DFT results

Within DFT (r2SCAN), Ca4SrS5 [C2/m] is found to have a bulk modulus of 59 GPa.

ytterbium(II) iodide [P-3m1] was studied in r2SCAN+rVV10, where its distance to the next valence band equals 0.00 eV.

TaZr3C4 [Cmmm] was studied in DFT (r2SCAN), where its colour CIELAB (L*) equals 69, its colour CIELAB (a*) equals -2, its colour CIELAB (b*) equals 0.00 and its colour CIELAB (C*) equals 2.

Sc2ZrCu [P4/mmm] was studied in DFT (r2SCAN) (remark: metallic, and in good metals electrons carry most of the heat), where its bulk over shear modulus equals 1.99, its longitudinal sound speed equals 5.18 km/s, its transverse sound speed equals 2.84 km/s, its mean sound speed equals 3.16 km/s, its Debye temperature equals 345 K and its minimum lattice thermal conductivity equals 0.81 W/(m K).